Computed values

We ran AM05 on a tin atom occupying a niobium lattice site (SnNb) in orthorhombic potassium niobium oxide (1-in-8 replacement) (remark: doubtful) and found that its total magnetic moment per cell is 0.358 μB and its largest local magnetic moment (spin contribution) is 0.023 μB.

When a cadmium atom occupying a thallium lattice site (CdTl) in MgTlF3 [Pm-3m] (1-in-8 replacement) is calculated with r²SCAN, the total magnetic moment per cell is 1 μB and the largest local magnetic moment (spin contribution) is 0.511 μB.

We ran GGA-PBEsol on a neutral phosphorus monovacancy (v_P) in MnVP2O8F2 [P-1] (28-atom host supercell) and found that its total magnetic moment per cell is 3 μB and its largest local magnetic moment (spin contribution) is 1.341 μB.

We ran optPBE-vdW on a neutral strontium monovacancy (VSr) in Sr2HfSnO6 [P21/c] (40-atom host supercell) and found that its total magnetic moment per cell is 1.979 μB and its largest local magnetic moment (spin contribution) is 0.133 μB.